compound	space group	theory	ΔEf [eV atom⁻¹]
NdBr2F	P63/mmc, no. 194	r2SCAN+rVV10	-2.97
CaNi4Mn3O8	R-3m, no. 166	r²SCAN	-1.68
URhSi	P-62m	r²SCAN	-0.70
HfNbSCl7	P-1	r2SCAN+rVV10	-1.79
BaPb2TeO6	R3	r2SCANh	-1.65
NpReB4	Pbam, no. 55	GGA-PBEsol	-0.43
Co2ZnIn5	Pnnm	r²SCAN	-0.03
TlRhSnBr6	C2	vdW-DF-cx	-0.62